Calculated properties

PBE+D3(BJ) predicts that W2NbTaS4Se4 (space group P-6m2) (remark: doubtful: the cell and its end members may not have kept one structure) has a mixing energy relative to NbWS2Se2 and TaWS2Se2 in the P-6m2 structure of -0.068 meV atom⁻¹.